First-principles data

| Compound | Space group | Method | Result | measured |
|---|---|---|---|---|
| K2NiF4-type Ca2GeO4 | - | r2SCAN | density 4.42 g/cm³; energy above competing phases 99 meV/atom; cohesive energy 5.48 eV/atom | density = 4.42 g/cm³ (K2NiF4 type, 298 K, X-ray density, X-ray powder diffraction) |
| juangodoyite Na2Cu(CO3)2 | - | r²SCAN+rVV10 | density 3.08 g/cm³; energy above competing phases -22 meV/atom; cohesive energy 5.15 eV/atom | density = 2.984 g/cm³ (juangodoyite, powder, calculated from X-ray cell) |
| Y12Co6Cu | Im-3, cubic | r2SCAN | density 5.48 g/cm³; energy above competing phases 63 meV/atom; cohesive energy 4.34 eV/atom; states at Fermi level 0.71 per eV per atom | - |
| RuO3 | P6_322, hexagonal | r²SCAN+rVV10 | density 5.97 g/cm³; energy above competing phases 71 meV/atom; cohesive energy 4.67 eV/atom; states at Fermi level 0.31 per eV per atom | - |
| ZrCo2Si2 | I4/mmm, tetragonal | r2SCAN | density 6.63 g/cm³; energy above competing phases -51 meV/atom; cohesive energy 5.64 eV/atom; states at Fermi level 0.41 per eV per atom | - |
| MnCo5Ga2 | I4/mmm, tetragonal | r2SCAN | density 8.75 g/cm³; energy above competing phases 28 meV/atom; cohesive energy 4.19 eV/atom; states at Fermi level 0.27 per eV per atom | - |
| Ho5Al2Bi2 | Cmce, orthorhombic | r²SCAN+rVV10 | density 8.78 g/cm³; energy above competing phases -18 meV/atom; states at Fermi level 0.42 per eV per atom | - |
| CoZn | P4/mmm, tetragonal | r2SCAN | density 8.56 g/cm³; energy above competing phases 71 meV/atom; cohesive energy 3.09 eV/atom; states at Fermi level 0.59 per eV per atom | - |
| Sr2ZnN2 | I4/mmm, tetragonal | r²SCAN+rVV10 | density 4.76 g/cm³; energy above competing phases -146 meV/atom; cohesive energy 3.80 eV/atom | - |
| K2NaAlAs2 | Ibam | r²SCAN+rVV10 | density 2.89 g/cm³; energy above competing phases -64 meV/atom; cohesive energy 2.87 eV/atom | density = 2.85 g/cm³ (orthorhombic, X-ray density) |
| CaGa2GeN4 | I-42m, tetragonal | r2SCAN | density 5.12 g/cm³; energy above competing phases 116 meV/atom; cohesive energy 4.44 eV/atom | - |
| ThTi2O6 | P-31m | r2SCAN | density 6.23 g/cm³; energy above competing phases 13 meV/atom; cohesive energy 7.20 eV/atom | ThTi2O6 (β, brannerite, C2/m): density = 6 g/cm³ (single crystal, directly measured) |